DFT results

O/Ir(111) at θ = 1/4 ML, fcc hollow sites, (2×2), gain peak (mostly the C-H stretch of CH bonded to two C and Ru; the lower in wavenumber of 2 such) in the infrared difference spectrum (after less before, reacting groups only, field normal to the surface, 20 cm-1 line width) of the step Ru(EtCp)2 → C14H17Ru* + H* (Ru(EtCp)2 dissociates at a C-H bond of an ethyl's CH3), A$_{cell}$ = 1.0 nm² | r²SCAN+rVV10 (remark: such values missed their lab check in r2SCAN+rVV10; the product may have lower forms) | ν̃_harm 3145 cm^-1
NH$_{3}$-assisted hydrolysis of the Si-H bond in Si(GeH$_{3}$)$_{3}$-H, a SiGe cluster model, in water, 3 additional explicit water molecules, 1 M etchant, associative mechanism | PBE0-D3(BJ)/SMD//B3LYP-D4 (remark: this method missed its lab check) | maximum Gibbs energy rise from the reactants or any minimum to a later transition state at 25 °C 98.5 kJ mol⁻¹ | log10 of the reaction rate per bond in 1/s from the Eyring equation at 25 °C with 1 M etchant -4.5
a single Mn adatom on Au(111) under 1.5% of biaxial compression | RPBE (remark: the same calculation in r2SCAN+rVV10 missed its lab check on metal adatoms) | adsorption energy relative to the free atom (negative = bound) -2.115 eV
CHC(C)CC adsorbate on the Al/Ru-terminated RuAl(110) facet | rev-vdW-DF2 (remark: this method missed its lab check) | formation energy referenced to gas-phase CH$_{4}$ and H$_{2}$ 7.54 eV
non-polar orthorhombic (Pbcn) HfO2 with Y on 6.25% of the cation sites and V on 6.25% of the cation sites, stress-free, one quasi-random Hf28Y2V2O64 cell | HSE06 on r²SCAN+rVV10 geometries (remark: not checked against measurements) | shift of the highest occupied level from its position in the polar Pca2_1 phase, using anion alignment -0.31 eV | conduction-band offset relative to the polar Pca21 phase (anion-aligned) 0.25 eV
Zn–S bond cleavage in Zn(OH)(H$_{2}$O)$_{2}$-SH (a cluster model of ZnS) by HCl in aqueous solution, 3 more waters included explicitly, 1 mol dm⁻³ etchant with its components already associated, metal first takes up the new ligand | ωB97M-V/SMD//B3LYP-D4 (remark: this method missed its lab check; the change with temperature is unreliable; the metal has fewer neighbors than in many solids, so may react far more easily than its film; the metal may hold too few waters; ωB97M-V's barriers on metals are below measured ones) | maximum Gibbs energy rise from the reactants or any minimum to a later transition state at 80 °C 62.1 kJ mol⁻¹ | log10 of the per-bond transition state theory rate in s⁻¹ at 80 °C with 1 M preformed etchant complex 3.7
H/Ge(111) at a coverage of one H on every top-layer Ge atom, etch step (*Ge)SiCl3 + HF(g) → *GeH + SiCl3F(g) (HF breaking the last Si-Ge back bond), 1.25 nm² slab model | rev-vdW-DF2//r²SCAN+rVV10 (remark: r2SCAN+rVV10 missed its lab check on barriers) | activation energy from the adsorbed state 1.70 eV | saddle-point energy relative to the separated-reactant asymptote 1.50 eV | reverse activation barrier with respect to the adsorbed final state 2.39 eV
one additional Ni atom in an amorphous borosilicate network with four B atoms per 15 Si atoms, q = +1, average of the lowest-energy sites of the cells | r2SCAN (remark: this method missed its lab check; the glass is a bond-switching model) | shortest Ni–X distance (X = any atom) 2.03 angstrom
interstitially incorporated Ni in amorphous Y$_{2}$O$_{3}$, q = 0, average of the lowest-energy sites of the cells | r2SCAN (remark: a learned potential made the glass) | Bader effective charge of Ni, positive for electron loss 0.05 e | net spin moment 0.0 Bohr magnetons
amorphous As2Se3, one CO molecule | r²SCAN on r²SCAN+rVV10 geometries (remark: not checked against measurements; a learned potential made the glass; in some cells a lower path may be missing, or one of the path's saddles is unconfirmed, so the barrier may be too low) | median percolation barrier for permeation through 5 glass cells, each measured from the free gas 1.10 eV | overall diffusion barrier along the optimal minimum-energy path (MEP) through the glass, referenced to the lowest-energy site (5-cell median) 0.95 eV
hexagonal BN, C-for-B substitution paired with an Al-for-B substitution, at the measured lattice, charge +1, atom: Al with 4 N at 1.74 to 2.04 Å, part of the defect | HSE06 ΔSCF on r²SCAN geometries (remark: such values missed their lab check, which had only other elements) | ΔE$_{B}$(Al 2p) relative to Al_B (q = 0) 1.31 eV
In$_{2}$O$_{3}$ in the amorphous phase, In atom (with a share of the trapped electrons; neighbours O at 2.08, 2.08, 2.19 and 2.25 Å; nearest metal In at 2.88 Å; 1.7 Å from the defect) at an O vacancy (charge 0; the missing O was bonded to 4 In; nearest metals In at 1.7 Å, In at 2.2 Å, In at 2.3 Å, In at 2.6 Å and In at 3.8 Å) | r2SCAN (remark: such values missed their lab check, which had only other elements; a learned potential made the glass; it may ionize in a larger cell; includes a lasting rearrangement of the glass; the sign means little, as η is near 1) | indium-115 quadrupolar coupling C_Q -179 MHz | asymmetry parameter η of the electric field gradient tensor 0.90
polar orthorhombic (Pca21) Hf0.5Zr0.5O2 with S on 1.56% of the anion sites, stress-free, one quasi-random Hf16Zr16O63S cell, uniform polarization reversal with oxygen crossing the cation planes, through Pbcm | LDA (remark: the same calculation in r2SCAN+rVV10 missed its lab check; real films switch at far lower fields) | E$_{c}$,int from the path's maximum slope, forward direction 15.1 MV/cm | E$_{c}$,int from the path's maximum slope, backward direction 14.9 MV/cm
W replacing Hf near the interface of amorphous HfO$_{2}$ on a single WSe$_{2}$ layer, at a depth of 2.7 Å in amorphous HfO$_{2}$ from interface 1, 7-fold coordinated by O | HISS (remark: one site in one model; one charge is only metastable; includes a wider rearrangement of the stack; not converged with the cell's size; the same calculation in HSE06 missed its lab check) | 0/-1 transition energy above the valence-band top of single-layer WSe$_{2}$ 2.32 eV
isolated Au adatom on W(110) under 1.5% biaxial compressive strain | RPBE (remark: the same calculation in r2SCAN+rVV10 missed its lab check on metal adatoms) | adsorption energy relative to the free atom (negative = bound) -3.164 eV
CaF2 (Fm-3m), La on Ca's site next to interstitial F, in its lowest form at each charge | r2SCAN (remark: not checked against measurements) | Ω$_{rel}$ at q = 0 14.3 Å3 | minimum dE_f/dε over defect orientations for biaxial tensile strain in the (001) plane, charge state 0 -126 meV/% | (dE_f/dε_∥)_max over orientations, (001) biaxial strain, tension positive, q = 0 -110 meV/% | minimum ∂E$_{form}$/∂ε over orientations, uniaxial tension along [110] with lateral relaxation, charge state 0 -33 meV/% | rate of change of the formation energy with uniaxial-stress tensile strain along [110], q = 0, highest value over orientations -29 meV/%
SiCl$_{3}$CH$_{3}$* → SiCl$_{2}$CH$_{3}$* + Cl* on the Mo/Si-terminated (110) surface of tetragonal MoSi$_{2}$ | RPBE//rev-vdW-DF2 (remark: not checked against measurements) | ΔE$_{rxn}$ (species adsorbed separately) -0.38 eV
Ru (P63/mmc), ordered alloy with Co on 1 of 16 Ru sites, neutral Ru15Co cell of symmetry P-6m2, in tension along [0001], other stresses relaxed | r2SCAN | Cauchy stress at 1% tensile strain 5.44 GPa | Cauchy stress at 2.5% tensile strain 13.1 GPa | Cauchy stress at 5% tensile strain 24.4 GPa | Cauchy stress at 7.5% tensile strain 33.2 GPa | Cauchy stress at 8.8% tensile strain 35.6 GPa | Cauchy stress at 9.3% tensile strain 35.9 GPa
zinc-blende ZnS(110) slab bearing two intact H$_{2}$S, one SH and one H for every three surface Zn atoms, band of the S-H stretch of weakly hydrogen-bonded SH2 bonded to Zn (the highest in wavenumber of 3 such; one mode per cell) at the reacting site before the step S-H* + SiMe3(NMe2) → S-SiMe3* + HNMe2, A$_{cell}$ = 1.2 nm² | PBEsol | mean length of the bonds involved in the stretch 1.388 angstrom
*AlH$_{2}$(CH$_{3}$) → *AlH$_{2}$ + *CH$_{3}$ on the Al-terminated (100) facet of NiAl | harmonic transition-state theory on rev-vdW-DF2 (remark: this method missed its lab check on barriers; no saddle was found on the path) | base-10 logarithm of the forward reaction rate constant in s⁻¹ at 200 °C 6.1 | base-10 logarithm of the forward reaction rate constant in s⁻¹ at 300 °C 7.3 | base-10 logarithm of the forward reaction rate constant in s⁻¹ at 400 °C 8.2 | log10 of the reverse rate constant in s⁻¹ at 300 °C, per site at unit coverages 6.4 | log10 of the reactive uptake coefficient per gas-surface collision at T = 300 °C 0.0
initially bare InP(110), after adsorbing 5.4 I per nm², removal of one surface atom as InI(g), 1.47 nm² cell | RPBE//r²SCAN+rVV10 (remark: not checked against measurements; a rebuilt layer, which a real surface needn't reach; an upper bound) | removal energy at the easiest site found, with any ligands taken from the surface 1.27 eV
TiSi$_{2}$ (Cmcm), Sn-for-Ti substitution | r2SCAN | QTAIM atomic charge q(Sn) 0.52 e | local magnetic moment on Sn 0 Bohr magnetons | relaxation volume ΔV$_{rel}$ 17.4 Å3 | shortest tin-silicon distance 2.68 angstrom | shortest tin-titanium distance 3.38 angstrom
ferroelectric orthorhombic (Pca2_1) Hf$_{0.5}$Zr$_{0.5}$O$_{2}$(001) sandwiched between short-circuited Si-terminated CoSi$_{2}$(001) electrodes, 8 cation planes thick, ordered alloy, fluorite-type CoSi2 strained to fit the film, abrupt single-domain model, polarization counted from cubic fluorite, with 1 O added for each outermost cation at its top interface, at the top electrode | r²SCAN+rVV10 (remark: this method missed its lab check; the electrode is strained by up to 5.1%; an electrode reconstructed; includes any change in the interface's bonding) | Φ$_{n}$(P away from electrode) − Φ$_{n}$(P toward electrode) 0.25 eV | effective screening length of the metal–ferroelectric interface 0.020 angstrom
otherwise clean GaAs(001)-c(4×4)α, reaction Cl* + H* → HCl(g) (recombinative desorption) at the two atoms of one dimer (Ga-Cl and As-H), the dimer is the middle one of its block, 1.28 nm² cell | HSE06-D3(BJ)//r²SCAN+rVV10 (remark: r2SCAN+rVV10 missed its lab check on barriers) | energy barrier 1.14 eV | E$_{b}$,rev referenced to the adsorbed products 0.32 eV | energetic span δE, max(E$_{j}$ − E$_{i}$) with state j after state i, desorption included 1.15 eV
rock salt GaN with Li on 4.17% of the cation sites and Si on 8.33% of the cation sites, stress-free, one quasi-random Ga42Si4Li2N48 cell | LDA (remark: not checked against measurements) | a-axis lattice parameter 4.164 angstrom
Y_Hf near the a-HfO$_{2}$/a-SiO$_{2}$ interface, 0.1 Å into the amorphous HfO2 from interface 2, at a site bonded to 7 O, Fermi level at the VBM of amorphous HfO2, against hcp Y and hcp Hf | r2SCAN (remark: one site in one model; not checked against measurements) | formation energy of the -1 charge state 2.01 eV
amorphous In-Ga mixed oxide with a molar In-to-Ga ratio of 2:1, O atom (bonded to 5 In; to 4 In without the defect; 3.93 Å from the defect) at interstitial H (charge +1; as a hydroxyl; nearest metals In at 2.5 Å, In at 2.6 Å, Ga at 2.6 Å, In at 3.0 Å and In at 3.3 Å) | LAK on r²SCAN geometries (remark: such values missed their lab check; a learned potential made the glass) | ¹⁷O QCC (C_Q) 2.79 MHz
β-Si$_{3}$N$_{4}$(0001) with 6.0 NH$_{2}$/nm² and 6.0 NH/nm², band of the twist of BH2 bonded to B and N (one mode per cell) at the reacting site after the step N-H* + B2H6 → N-B2H5* + H2, A$_{cell}$ = 1.5 nm² | PBEsol (remark: not checked against measurements; the product may have lower forms; rough, from few k-points) | infrared band strength per cell, summed over the two in-plane axes 38 km/mol
aqueous [Y(C2H7O7P2)(H2O)6]²⁺, square antiprismatic, singlet, ligand bound by 2 phosphoryl O, protonated at alcohol O and phosphoryl O ×3; ligand, in any protonation state: 1-hydroxyethane-1,1-diphosphonate | B3LYP-D4/C-PCM with no outer waters | max. harmonic vib. freq. 3836 cm^-1
Sb_5/ZnO(10-10) (wurtzite, bare surface), prior to any reaction with the substrate | PBEsol (remark: the same calculation in r2SCAN+rVV10 missed its lab check; the flat form isn't level) | E$_{upright}$/heaped − E$_{flat}$ -0.01 eV
amorphous Ga-Zn mixed oxide with a molar Ga-to-Zn ratio of 1:5, Zn atom (bonded to 4 O at 1.93 to 2.09 Å), no defects, quench #7 | HSE06 on r²SCAN geometries (remark: such values missed their lab check; a learned potential made the glass) | ⁶⁷Zn quadrupolar coupling constant C_Q -18.7 MHz
GaN(10-10) with one NH$_{2}$ adsorbed at each top-layer Ga site and one H at each top-layer N site, O atom (in O2; bonded to O, and to Ga of the surface; accepting an H bond from N) of reacted O3 (split into H2NO (with NH2 from the slab, with no bond to the surface) and O2 (on Ga)), at a coverage of 1.01/nm² | r²SCAN on r²SCAN+rVV10 geometries (remark: other products may be lower) | ground-state Bader charge of O -0.60 e | net Bader charge of the core-ionized oxygen atom, core-hole charge included -0.34 e | adsorbate Bader electron gain in the core-hole state (overstates charge transfer) 0.48